Compound & Space group & Method & Result \\
\hline
RhLaS$_3$ & No. 62 & r2SCAN & NN Rh–S separation 2.35 Å; NN La–S separation 2.97 Å \\
Cu$_2$PtLa$_8$ & No. 12 & r2SCAN & NN La–Cu separation 2.84 Å; NN La–Pt separation 3.09 Å \\
YAg2F6 & C2/m & r2SCAN & NN Ag–F separation 2.20 Å; NN Y–F separation 2.24 Å \\
C$_{18}$H$_{32}$CdN$_6$O$_8$ & No. 5 & r2SCAN+rVV10 & NN N–H separation 1.01 Å; NN H–C separation 1.09 Å; NN C–O separation 1.23 Å; NN Cd–O separation 2.24 Å \\
C$_{26}$H$_{39}$Cl$_2$N$_2$O$_4$Y & No. 5 & r2SCAN+rVV10 & NN H–C separation 1.08 Å; NN N–C separation 1.30 Å; NN C–O separation 1.34 Å; nearest-neighbour C–C distance 1.39 Å; NN Y–C separation 2.41 Å; NN Y–Cl separation 2.61 Å \\
Sc2MgZr & R3m & r2SCAN & NN Sc–Zr separation 3.17 Å; nearest-neighbour Mg–Mg distance 3.24 Å \\
TbPd2Si2 & I4/mmm & r2SCAN & nearest-neighbour Si–Si distance 2.32 Å; NN Pd–Si separation 2.45 Å; NN Tb–Si separation 3.15 Å \\
Ga$_2$ZnBaGe & No. 44 & r2SCAN & NN Ga–Ge separation 2.59 Å; nearest-neighbour Ga–Ga distance 2.62 Å; NN Zn–Ga separation 2.62 Å; NN Ba–Ge separation 3.46 Å \\
C$_6$H$_{11}$N$_3$ & No. 15 & r2SCAN+rVV10 & NN H–N separation 1.04 Å; NN C–H separation 1.09 Å; NN C–N separation 1.31 Å \\
NiSr$_2$AsO$_6$ & No. 225 & r2SCAN+U & NN As–O separation 1.82 Å; NN Ni–O separation 2.04 Å; NN Sr–O separation 2.74 Å \\
Ga$_8$Rh$_2$Co$_3$ & No. 65 & r2SCAN & NN Co–Ga separation 2.40 Å; NN Rh–Ga separation 2.46 Å \\
Pt$_5$CrAs & No. 123 & r2SCAN & NN Pt–As separation 2.53 Å; NN Cr–Pt separation 2.78 Å \\